VCo2Ni8 (space group C2/m, no. 12) / DFT-r2SCAN / elastic constant (C11): 363 GPa / elastic constant (C12): 187 GPa / elastic constant (C13): 106 GPa / elastic constant (C22): 292 GPa / elastic constant (C23): 194 GPa / elastic constant (C33): 356 GPa
MgIr6Al5 (space group Immm) / DFT-r2SCAN (remark: metallic, and in good metals electrons carry most of the heat) / bulk over shear modulus: 1.68 / longitudinal sound speed: 5.62 km/s / transverse sound speed: 3.24 km/s / mean sound speed: 3.60 km/s / Debye temperature: 449 K / minimum lattice thermal conductivity: 1.2 W/(m K)
Mn3Fe3(PO4)4 (space group P2_1, no. 4) / r2SCAN+U / magnetisation: 0.038 T
Sr3Cu2Fe2O5Se2 (space group I4/mmm, no. 139) / DFT-r2SCAN / bulk over shear modulus: 2.03 / longitudinal sound speed: 5.30 km/s / transverse sound speed: 2.89 km/s / mean sound speed: 3.22 km/s / Debye temperature: 389 K / minimum lattice thermal conductivity: 1.0 W/(m K)
actinium dihydride (space group Fm-3m, no. 225) / DFT-r2SCAN / states at Fermi level with spin-orbit coupling: 0.29 per eV per atom
La10Y9S27 (space group C2/m, no. 12) / DFT-r2SCAN / states at the Fermi level: 0.10 per eV per atom
Ba4Pd3ThO12 (space group R-3m, no. 166) / DFT-r2SCAN / distance to the next valence band: 0.06 eV
Y2CoNiGa4 (space group Amm2, no. 38) / DFT-r2SCAN / log moment slope with log volume: 14.3 / hydrostatic bulk modulus: 93.7 GPa